DFT results

Formula  Functional  Remark  Result
cubic Li(110) on top of monoclinic AlGa₃N₄(010) [wurtzite (11-20)]  r²SCAN+rVV10  this method failed a lab check: work of separation  ideal work of separation 1.82 J m-2
P-421m BaS3(100) on P63/mmc MoTe2(0001)  r²SCAN+rVV10 with HSE06 band edges  -  hole barrier from the film into the substrate -0.678 eV; electron barrier from the substrate into the film 0.565 eV